DFT results

Q: What does rev-vdW-DF2 give for the reaction MoOCl* → MoO* + Cl* on Si-terminated tetragonal MoSi2(112)?
A: The Mo–Cl distance in the transition state, breaking bond is 3.03 Å, the ν‡ (magnitude of the imaginary frequency, fixed slab) is 127 cm⁻¹, the q$_{Bader}$(ads) at the TS is -1.27 e and the zero-point vibrational energy correction to the forward reaction barrier is -0.02 eV.

Q: What does rev-vdW-DF2 give for the reaction MoONCl* → MoON* + Cl* on Mo/N-terminated β-Mo2N(001)?
A: The Mo–Cl distance in the transition state, breaking bond is 3.76 Å, the ν‡ (magnitude of the imaginary frequency, fixed slab) is 45 cm⁻¹, the q$_{Bader}$(ads) at the TS is -1.64 e and the zero-point vibrational energy correction to the forward reaction barrier is -0.02 eV.

Task: estimate the rev-vdW-DF2 result for MoCl(ads) + H(ads) → Mo(ads) + HCl(ads) on Si-terminated Mo$_3$Si(110).
Answer: Mo–Cl distance in the transition state, breaking bond 3.96 Å, length of the forming Cl-H bond in the transition state 1.31 Å, ν‡ (magnitude of the imaginary frequency, fixed slab) 29 cm⁻¹, q$_{Bader}$(ads) at the TS 0.14 e and zero-point vibrational energy correction to the forward reaction barrier -0.03 eV

Task: estimate the rev-vdW-DF2 result for MoCl$_2$* → MoCl* + Cl* on Mo(110).
Answer: Mo–Cl distance in the transition state, breaking bond 2.88 Å, ν‡ (magnitude of the imaginary frequency, fixed slab) 79 cm⁻¹, q$_{Bader}$(ads) at the TS -0.88 e and zero-point vibrational energy correction to the forward reaction barrier -0.02 eV